Simulation summary

hybrid DFT (HSE06) gives TiNbN2 in I41/amd (remark: doubtful: it includes the strain energy of another functional's geometry) a ΔHf of -1.4 eV atom⁻¹. RPA@r²SCAN gives Cs2InP in Amm2 a ΔHf of -0.4 eV atom⁻¹. hybrid DFT (HSE06) predicts that AlCuIr2 in P4mm, no. 99 has a ΔHf of -0.3 eV atom⁻¹. DFT (LDA) predicts that BaF5La in C2/c, no. 15 (remark: doubtful: it includes the strain energy of another functional's geometry) has a ΔHf of -4.2 eV atom⁻¹.